Au<sub>3</sub>Ba<sub>8</sub>CuIr<sub>4</sub> (R3m, no. 160) was studied in PET-OMat-S (machine-learned potential), where its ΔE<sub>mix</sub> vs. R3m Ba<sub>2</sub>IrCu and R3m Ba<sub>2</sub>IrAu equals 8.081 meV/atom.